Computed values

r²SCAN run on AgPt7 (R-3m), at 2.5 GPa finished: volume per atom = 15.4 Å³ per atom